At the the Boltzmann equation for a metal (r2SCAN, scaled by Ziman's formula, with PBEsol's spin-orbit correction) level, Sc4BiS2 [Cmcm] shows an electron-phonon resistivity at 77 K in the Ziman approximation of 12.07 uOhm cm.
At the the Boltzmann equation for a metal (r2SCAN, scaled by Ziman's formula, with PBEsol's spin-orbit correction) level, Sc4GeTe3 [Cmmm] shows an electron-phonon resistivity at 77 K in the Ziman approximation of 5.31 uOhm cm.
At the the Boltzmann equation for a metal (r2SCAN, scaled by Ziman's formula, with PBEsol's spin-orbit correction) level, A15 Ta3Sb shows an electron-phonon resistivity at 77 K in the Ziman approximation of 17.23 uOhm cm.
At the the Boltzmann equation for a metal (r2SCAN, scaled by Ziman's formula, with PBEsol's spin-orbit correction) level, HfNbC2 [R-3m] shows an electron-phonon resistivity at 77 K in the Ziman approximation of 2.20 uOhm cm.
At the the Boltzmann equation for a metal (r2SCAN, scaled by Ziman's formula, with PBEsol's spin-orbit correction) level, YHf2N3 [P-3m1] shows an electron-phonon resistivity at 77 K in the Ziman approximation of 1.61 uOhm cm.
According to the Boltzmann equation for a metal (r2SCAN, scaled by Ziman's formula, with PBEsol's spin-orbit correction), RhSb [Pnma] has an electron-phonon resistivity at 77 K in the Ziman approximation of 6.07 uOhm cm.
At the the Boltzmann equation for a metal (r2SCAN, scaled by Ziman's formula, with PBEsol's spin-orbit correction) level, Hf6CN2 [P-31m] shows an electron-phonon resistivity at 77 K in the Ziman approximation of 9.01 uOhm cm.
At the the Boltzmann equation for a metal (r2SCAN, scaled by Ziman's formula, with PBEsol's spin-orbit correction) level, TiP-type HfAs [P6_3/mmc] shows an electron-phonon resistivity at 77 K in the Ziman approximation of 8.42 uOhm cm.
At the the Boltzmann equation for a metal (r2SCAN, scaled by Ziman's formula, with PBEsol's spin-orbit correction) level, Ta4SeS [P4mm] shows an electron-phonon resistivity at 77 K in the Ziman approximation of 23.07 uOhm cm.
At the the Boltzmann equation for a metal (r2SCAN, scaled by Ziman's formula, with PBEsol's spin-orbit correction) level, Hf3SiC [Cmcm] shows an electron-phonon resistivity at 77 K in the Ziman approximation of 4.19 uOhm cm.
At the the Boltzmann equation for a metal (r2SCAN, scaled by Ziman's formula, with PBEsol's spin-orbit correction) level, VW3 [Fm-3m] shows an electron-phonon resistivity at 77 K in the Ziman approximation of 0.56 uOhm cm.